With r2SCAN with HSE06 band edges, we obtain for the point defect Bi_Ga in Ga7AlAs8 (F-43m) (ordered compound, not a random alloy, Wyckoff site 4a, 4 × As at d_avg = 2.46 Å) (remark: spin-orbit coupling matters here, and is left out) an E(0/+1) - E_VBM of 0.83 eV and an E_CBM - E(0/+1) of 0.65 eV.
With DD-r2SCAN, we obtain for N on O's site next to a vacancy of Zn in InGaZnO4 (P2/m) (with its cations ordered, on the O site with 3 In + 1 Zn neighbours at a mean 2.12 Å, and after taking an electron on the O site with 2 Ga + 2 Zn neighbours at a mean 1.99 Å, net spin 0 μB at charge +3 and 1 μB at charge +2) (remark: it has rearranged away from the named sites; the same atoms are lower as another defect; an unsure charge correction; from an extrapolated curve; such barriers missed their lab check, and real ones can be far lower) a classical thermal barrier for electron capture from the 1D configuration-coordinate model, starting charge state +3 of 0.01 eV.
Calculations on InAlP2 (P-4m2) doped with tin to 3.4×10²⁰ cm⁻³ (3.12% of the aluminum sites) (ordered alloy, periodically repeated neutral dopants, lattice constants fixed at the undoped r2SCAN values) with r2SCAN (remark: not checked against measurements) yield a direction-averaged linear strain of the lattice at zero stress of 0.175 %, a fractional change in the c lattice constant if the supercell were relaxed of 0.129 %, a stress-free strain perpendicular to c of 0.197 %, a linear lattice dilation per unit dopant density of 5.14 Å^3 and a calculated lattice-strain contribution to the doping-induced band gap change of 0.011 eV.
With r2SCAN, we obtain for Cu_i at the 30° Sb-core Shockley partial in aluminum antimonide (F-43m) (Burgers vector 1/6⟨112⟩, line along ⟨110⟩, glide plane (111), core structure: glide set, with its core atoms paired along the line, one defect per 17.5 Å of line) a Cu nearest-neighbour distance at the dislocation core (q = -1) of 2.50 angstrom, a Löwdin charge on Cu at the dislocation core in charge state -1 of 0.61 e, a lowest-energy site to core center distance (q = -1) of 1.3 angstrom and an excess Voronoi volume of its most stable site in the clean dislocation core, for charge state -1 of 3.1 %.